compound, symmetry, case, theory, result
Hg2Cd4SeTe5, P3m1, "P at the Te position (site 5 of 5), 1 of 15 replaced", r2SCAN, computed widest gap in the density of states around EF 0.255 eV; computed electronic gap between occupied and empty levels 0.000 eV
Sn3Pd2RuMg3, P-62m, "Ga at the Sn position, 1 of 9 replaced", r2SCAN, ΔE_sub -0.11 eV
Ca2SrTe3(10-10) surface, P-3m1, 11.8 Å slab, PBEsol, electron affinity (EA) 2.94 eV
CaMgGe, Pnma, "(100) surface, 11.1 Å film", MACE-MPA-0+D3(BJ) (machine-learned potential), surface energy 1.14 J m⁻²